First-principles data

## Bi2Te3 (R-3c, No. 167)
WC results
calculated band gap: 0.28 eV
experiment: Bi2Te3 (Sb2Te3 type): band gap = 0.13 eV (single crystal, 290 K, indirect, nearly intrinsic crystal, optical transmission)

## ordered Pd4Te0.5Se0.5 (C2, No. 5), +2% biaxial strain in the (001) plane, other dimensions held
HSE06 hybrid DFT results
calculated band gap: 0.00 eV

## Pd5Bi (Cmme, No. 67)
r²SCAN-L results
calculated band gap: 0.00 eV

## Cu2CdSiSe2Te2 (Fmm2, No. 42)
HSE06 hybrid DFT results
calculated band gap: 1.21 eV